Calculated properties

| formula | space group | system | measured | functional | remark | conduction-band effective mass [m_0] |
|---|---|---|---|---|---|---|
| BaSrZr2O6 | Amm2 | +0.5% [001] uniaxial strain | - | PBEsol | - | 0.54 |
| YSc2In3N6 | Cm | (001) plane strained biaxially by +2.4%, remaining dimensions unchanged | - | PBE | - | 0.17 |
| barium disulfide | I4/mmm | - | - | PBE+D3 | - | 0.50 |
| YLuAl2O6 | P-3m1 | +3.6% [0001] uniaxial strain, lateral dimensions fixed | - | r²SCAN | - | 0.39 |
| Cd2Zn3S4Se | R3m | at 0.5 gigapascals | - | WC | - | 0.14 |
| Sn2ZrTiO6 | P4/mmm | - | - | PBE+U | - | 0.23 |
| AlGa3O6 | R3 | biaxially strained by -1.6% in the (10-10) plane | - | PBE+D3 | - | 0.28 |
| MgCdSn2O6 | R3 | - | - | PBEsol | - | 0.22 |
| scandium aluminate | R3m | - | - | PBE+D3(BJ) | - | 0.75 |
| SnSiO4 | Cmmm | [001]–[010] shear strain: +4.5% | - | PBEsol | - | 0.27 |
| Li3P | P6/mmm | - | - | GLLB-SC | - | 0.43 |
| Mg2Cd2Se3Te | P3m1 | - | - | LDA | - | 0.10 |
| cubic CsPbBr3 | Pm-3m | -1.5% uniaxial strain along [110] | - | r²SCAN | doubtful: the result may have an error that comes from the set-up or the analysis | 0.22 |
| SnF2Br2 | Cmmm | biaxially strained by -1.2% in the (010) plane | - | GLLB-SC | - | 0.46 |
| kyanite (Al2SiO5) | - | - | - | r²SCAN | - | 0.42 |
| TaSbO5 | Amm2 | -2.4% [010] uniaxial strain | - | PBEsol | - | 0.48 |
| La2PbHfO6 | R-3 | - | - | LDA | - | 1.77 |
| ScInN2 | R-3m | - | - | PBE | - | 0.71 |
| HfZrS4 | - | two-dimensional structure | - | optB88-vdW | doubtful | 0.41 |
| θ-aluminium oxide | - | biaxially strained by -0.8% in the (001) plane | - | PBEsol | - | 0.38 |
| Cs2BaPbCl6 | P4/mmm | at 6 GPa | - | PBE+D3 | - | 0.31 |
| lonsdaleite (C) | P63/mmc | +2% biaxial strain in the (0001) plane, other dimensions held | unstrained C (diamond, Fd-3m): electron mass = 0.386 m_e (single crystal, conductivity, time-resolved cyclotron resonance) | SCC-DFTB (tight binding) | - | 0.52 |
| MgCdPb2O4 | Pm | [001]–[010] shear strain: +1.8% | - | mBJ | - | 0.65 |
| TiSi3O8 | R3m | - | - | PBEsol | doubtful | 4.48 |